Calculated properties

1. ZnGaPS (No. 160): an optimally tuned hybrid (PBE-based, with a spin-orbit correction) calculated E_g^dir − E_g (optimally tuned hybrid) 0.04 eV
2. Ti2TaGe2 (No. 127), (211)-oriented surface: DFT (r2SCAN) surface energy 1.94 J m⁻²
3. LiNbO3-type ZnSnO3 (No. 161): a model fitted to full electron-phonon transport (PBEsol, on bands fitted to HSE06's) n-type PF_max (averaged over directions, model fitted to full electron-phonon matrix elements) 3.2 μW/(cm K²)
4. FeVMoO7 (No. 2): HSE06, on the structure from r2SCAN+U+rVV10, of the electrons alone, at long wavelengths optical anisotropy Δn 0.145, refr. index 2.018
5. W3Ge4 (No. 139): the Boltzmann equation for a metal (on r2SCAN's electron-phonon coupling, with PBEsol's spin-orbit correction) electron mean free path λ at 300 K (r2SCAN, with any SOC correction) 10.1 nm, resistivity due to electron-phonon scattering at 300 K 50.28 micro-ohm cm, electrical resistivity of a square nanowire 8 nm wide at 300 K (r2SCAN, with any SOC correction) 81.5 micro-ohm cm, electron Drude lifetime τ_D at T = 300 K from r2SCAN, with spin–orbit correction if any 27.0 fs, resistivity along the most resistive direction divided by that along the least resistive (r²SCAN, any spin-orbit correction included) 1.32, lowest principal value of ρ_e-ph at 300 K from r2SCAN with any correction for spin-orbit interaction 42.10 micro-ohm cm
6. Mg(ClO4)2 (No. 14): G₀W₀@r2SCAN calculated minimum direct band gap (G0W0+SOC) 10.18 eV, calculated offset of the smallest direct gap above the band gap in G0W0 with SOC 0.04 eV
7. Y3CoO6 (Cmc21): DFT (r2SCAN) density ρ 5.29 g/cm3, E_compound − E_competing phases 46 meV atom⁻¹, cohesive energy (E_coh) 6.61 eV/atom
8. Ag2BiCuSe4 (No. 82): DFT (PBEsol) cell volume per atom 25.7 Å³/atom
9. CdAlSbTe (Pmn21): HSEsol cell volume per atom 31.0 Å³/atom
10. Fe4CoSi (No. 123): DFT (r2SCAN) density ρ 7.70 g/cm3, E_compound − E_competing phases 69 meV atom⁻¹, cohesive energy (E_coh) 4.84 eV/atom, total density of states (TDOS) at E_F 0.52 per eV per atom
11. LaAgSb2 (No. 129), (112)-oriented surface: DFT (r2SCAN) surface energy 0.75 J m⁻²
12. Y3NiAl3Ge2 (No. 189): DFT (r2SCAN) intrinsic London penetration depth from r²SCAN, with any correction for spin-orbit coupling 73 nm, ξ_clean (r²SCAN, incl. spin-orbit coupling correction, if any) 1049 nm, product λ⟨ω²⟩ of EPC constant and mean square phonon frequency in r2SCAN, with any SOC correction 216 meV², logarithmic average phonon frequency ω_log in r2SCAN, including any spin-orbit correction 20.3 meV
13. Ta2S (Pbcm), (001) surface: DFT (r2SCAN) surface energy 0.70 J m⁻²
14. K4Pd(PO4)2 (P-1): r2SCAN+rVV10 formation enthalpy -2.23 eV/atom
15. Cd8Te7S (No. 216): hybrid DFT (HSE06) density ρ 5.59 g/cm3, E_compound − E_competing phases 21 meV atom⁻¹
16. Nb4GaC2 (No. 194), (20-21)-oriented surface: DFT (r2SCAN) surface energy 2.44 J m⁻²
17. CuZn2GaTe4 (No. 121): Boltzmann equation in r2SCAN+rVV10 highest-to-lowest directional ratio of lattice thermal conductivity κ_l at 300 K obtained by solving the BTE with r2SCAN force constants 1.01, worst-direction phonon thermal conductivity k_ph at 300 K (Boltzmann transport, r2SCAN) 12.98 W/(m·K), mean relative phonon linewidth at 300 K (dispersion-corrected r2SCAN) 1.0 %, r2SCAN BTE lattice thermal conductivity at 300 K, averaged over x, y and z 13.06 W/(m·K)
18. Nb3P (No. 82): DFT (PBEsol) line resistivity at 8 nm linewidth and 300 K (square cross-section) 252.9 micro-ohm cm
19. wurtz-stannite Cu2ZnSiS4: strained cells' stresses (r2SCAN) longitudinal modulus used as AMSET input 138 GPa
20. MnPt5 (Cmmm), (010) surface: DFT (r2SCAN) work function 5.49 eV
21. La4S3 (No. 65): DFT (r2SCAN) density ρ 5.36 g/cm3, E_compound − E_competing phases 57 meV atom⁻¹, cohesive energy (E_coh) 5.54 eV/atom, total density of states (TDOS) at E_F 0.55 per eV per atom
22. Tl4SiS4 (Cc): DD-r2SCANH with spin-orbit coupling DD-r²SCANH direct–fundamental gap difference E_g,dir − E_g 0.29 eV
23. MgCr2Se4 (No. 227), (100)-oriented surface: DFT (r2SCAN) surface energy 0.65 J m⁻²
24. CaCoTi(PO4)3 (R3c): r2SCAN+U thermal-conductivity-weighted median phonon mean free path Λ_50 at 300 K (Boltzmann transport, r2SCAN with Hubbard U) 7.7 nm, relative weight of four-phonon processes in the scattering of heat-conducting phonons at 300 K (r2SCAN+U Boltzmann transport) 31.4 %, fraction of bulk lattice thermal conductivity retained at a grain size of 50 nm (300 K, r2SCAN+U) 84.8 %
25. PbSb2Te4 (No. 166): r2SCAN+rVV10 a-axis lattice thermal conductivity at 300 K (r2SCAN, phonon BTE) 1.31 W/(m·K), phonon thermal conductivity along b at 300 K from r²SCAN Boltzmann transport calculations 1.31 W/(m·K), r2SCAN BTE lattice thermal conductivity along c at 300 K 0.56 W/(m·K), phonon MFP at 50% of cumulative κ_L at 300 K from the Boltzmann transport equation with r2SCAN 8.8 nm, isotope-pure κ_ph at T = 300 K, averaged over directions (BTE, r2SCAN) 1.06 W/(m·K), fractional four-phonon contribution to the inverse lifetime of heat-carrying phonons at 300 K from Boltzmann transport theory at the r2SCAN level 11.0 %
26. Mg2CdZnSe4 (I-42m), (102) surface: r2SCAN+rVV10 ionization potential (IP) 6.24 eV
27. ReAlGe (No. 107): DFT (r2SCAN) cell volume per atom 14.2 Å³/atom
28. MgGa2SnAs4 (No. 121): r2SCAN, on the structure from HSEsol electronic contribution to the dielectric constant (r2SCAN) 10.85
29. C14 ZrAl2: DFT (r2SCAN) density ρ 4.58 g/cm3, E_compound − E_competing phases -56 meV atom⁻¹, cohesive energy (E_coh) 4.90 eV/atom, total density of states (TDOS) at E_F 0.30 per eV per atom [experiment: density 4.561 g/cm³ (X-ray density)]
30. TbAl4 (No. 74): DFT (r2SCAN) density ρ 4.70 g/cm3, E_compound − E_competing phases 13 meV atom⁻¹, total density of states (TDOS) at E_F 0.25 per eV per atom [experiment: TbAl4 (phase not stated): density 4.661 g/cm³ (X-ray density)]
31. SrIr2Si2 (I4/mmm): DFT (r2SCAN) shear modulus G 92 GPa, Young's modulus 218 GPa
32. HfB2O5 (P21/c): Boltzmann equation in r2SCAN fractional contribution of intermode tunnelling to κ_ph at T = 300 K from the phonon Boltzmann equation in r2SCAN 3.54 %, highest-to-lowest directional ratio of lattice thermal conductivity κ_l at 300 K obtained by solving the BTE with r2SCAN force constants 1.29, worst-direction phonon thermal conductivity k_ph at 300 K (Boltzmann transport, r2SCAN) 11.76 W/(m·K), mean relative phonon linewidth at 300 K (BTE, r2SCAN) 0.88 %, directionally averaged lattice contribution to the thermal conductivity at 300 K (DFT, r2SCAN) 12.94 W/(m·K)